Computed values

compound  symmetry  system  method  mean outward displacement of first-shell atoms from the defect site [Å]  maximum atomic displacement in the host lattice [Å]
NaYP2S6  P-1  neutral P vacancy (site 1 of 2), 40-atom cell  HSE06  -0.392  1.470